{"formula": "diamond cubic silicon", "sg": "#227", "case": "Al-Pt pair (AlSi–PtSi), charge 0, spin 1/2, about C1 symmetry, nucleus: Pt with 3 Si at 2.34 to 2.35 Å and 1 Al at 2.44 Å, part of the defect, 2.35 Å from the atom with the most spin", "xc": "DD-PBE0 on HSE06 geometries", "net spin on the atom (in its Voronoi cell) [electrons]": 0.176}
{"formula": "4H-silicon carbide", "sg": "#186", "case": "Mg-for-Si substitution (MgSi), 4H polytype, charge -1, spin 1/2, on the quasi-cubic site of Si, about Cs symmetry, nucleus: C with 4 Si at 1.88 to 1.90 Å, 2.88 Å from the atom with the most spin, mean of 2 alike", "xc": "r2SCAN on HSE06 geometries", "net spin on the atom (in its Voronoi cell) [electrons]": 0.063}